First-principles data

compound  system  theory  remark  result
bare ruthenium(0001)  full inhibitor layer of butanal (bound by butanal → C4H7O* + ½ H2), 1.57 nm² cell, 3.8 molecules per nm²  r²SCAN+rVV10  -  vacuum level relative to the Fermi level, E_vac − E_F 3.73 eV
one Cu atom on free-standing monolayer 1H-MoS2 with one S vacancy in the upper face  where it lands from above, in a periodic sheet of 80 atoms  r²SCAN+rVV10  -  HOMO energy relative to the vacuum level on the atom's side -5.18 eV; E_LUMO − E_vac (atom side) -4.82 eV
gaseous AsH2(SiH3)  name: (silyl)arsine  PBE0-D3(BJ)//ωB97X-D3(BJ)  not checked against measurements; the ion is at best metastable  AEA -0.31 eV; VDE of the anion 0.84 eV
a free-standing (101) film of 6 cation layers cut from polar orthorhombic (Pca21) Hf0.5Zr0.5O2  polar axis c, Hf and Zr in alternate planes, with 3 H2O taken up on each face and 1 × (H⁺ taken off on the positive face and H⁺ added on the negative face) per 37 Å² cell  PBEsol on r²SCAN+rVV10 geometries  not checked against measurements  surface energy (mean of both faces, relative to the crystal and free H2O at 0 K) -0.17 J/m²; energy with respect to the bulk monoclinic (P21/c) phase and isolated H₂O at 0 K -11.9 meV per cation; parent bulk phase energy with the monoclinic (P21/c) bulk set to zero 55.2 meV per cation; H₂O adsorption energy per cell relative to the bare film (negative = favorable) -9.060 eV